Crystal & Space group & System & Functional & Remark & Result \\
\hline
V3Sn(110) on an Al(110) substrate & - & - & r2SCAN+rVV10 & - & separation work 4.54 J m-2; shortest distance across the interface 2.48 angstrom; contact potential difference -0.356 eV \\
TiW & Cmmm & (001) surface & DFT-r2SCAN & - & surface formation energy 2.59 J m-2 \\
Co2FeSi(110) on a Ca(110) substrate & - & - & r2SCAN+rVV10 & - & separation work 2.05 J m-2; shortest distance across the interface 2.75 angstrom; contact potential difference 2.05 eV \\
LaCd(111) on a rhombohedral Al2O3(0001) substrate & - & - & r2SCAN+rVV10 & this method failed a lab check: work of separation & separation work 1.97 J m-2 \\
ThN(100) on a FeNi(001) substrate & - & - & r2SCAN+rVV10 & - & separation work 2.94 J m-2; shortest distance across the interface 2.74 angstrom; contact potential difference -1.87 eV \\
Cu(111) on a NiTiO3(0001) substrate & - & - & r2SCAN+rVV10 & this method failed a lab check: work of separation & separation work 1.25 J m-2 \\
CoGa(110) on a Mg(0001) substrate & - & - & r2SCAN+rVV10 & - & separation work 2.08 J m-2; shortest distance across the interface 2.56 angstrom; contact potential difference 1.13 eV \\
V2O5(001) on an AlGaN2(010) [wurtzite (10-10)] substrate & - & - & r2SCAN+rVV10 & - & separation work 0.528 J m-2; shortest distance across the interface 1.95 angstrom; dipole potential step across the interface 1.36 eV \\
Si3Ge(112) [diamond structure (110)] on a La2TiO5(001) substrate & - & - & r2SCAN+rVV10 & - & separation work 1.79 J m-2; shortest distance across the interface 1.67 angstrom; dipole potential step across the interface 2.42 eV \\
Mg2Ge(110) covered by YPd3(110), coincidence cell 3 & - & - & r2SCAN+rVV10 with HSE06 band edges & this method failed a lab check: a barrier's change between two metals on one substrate & n-type Schottky barrier height 0.253 eV; p-type Schottky barrier height 0.168 eV \\
GaP(111)B on a SnS2(0001) substrate & - & - & r2SCAN+rVV10 & - & separation work 0.543 J m-2; shortest distance across the interface 2.30 angstrom; dipole potential step across the interface -0.757 eV \\
SrGd2O4(100) covered by TiN(100) & - & - & r2SCAN+rVV10 with HSE06 band edges & this method failed a lab check: a barrier's change between two metals on one substrate; 4f levels left out & n-type Schottky barrier height 1.55 eV; p-type Schottky barrier height 3.54 eV \\